First-principles data

Task: estimate the r2SCAN on HSE06 geometries result for O replacing As adjacent to Te replacing As in cubic gallium arsenide (charge +1, spin 1/2, about C1 symmetry, nucleus: As with 4 Ga at 2.42 to 2.46 Å, 2.46 Å from the atom with the most spin) (remark: this charge is never the stable one; the isotropic part lacks core polarization; in a test radical the isotropic part was over 25% off the all-electron value).
Answer: isotropic part of the ⁷⁵As hyperfine interaction 80.4 MHz and ⁷⁵As dipolar hyperfine coupling A_dip (A∥ = A_iso + 2A_dip) 16.4 MHz